First-principles data

formula; symmetry; case; method; remark; substitutional energy [eV]
post-perovskite MgGeO3; Cmcm; Sr substituting for Mg, 1 in 6; r²SCAN; -; 0.78
L21 TaCo2Al; -; Pd substitutional on Al (PdAl), 1 out of 8; BEEF-vdW; doubtful: it includes the strain energy of another functional's geometry; 1.26
Sb4AsTe7; P-3m1, No. 164; Ge substitutional on As (GeAs), 1 out of 4; r2SCAN+D3(BJ); -; -0.62
Sr2RuCo3Ge4; C222, No. 21; Al substitutional on Ge (AlGe) (next to 4 Co), 1 out of 12; r²SCAN; -; 0.60